Simulation summary

Within r²SCAN, fluorine as an impurity at the asymmetrical 52.2° (3 -4 0)//(2 -11 10) boundary (Σ = 75) in b.c.c. molybdenum (lowest-energy structure located, 5.37 solutes per nm²) (remark: not checked against measurements; the solute changed the boundary's structure; a lower structure may exist) is found to have a segregation energy from its most stable site in bulk Mo, mean per solute atom (negative if bound) of -3.65 eV.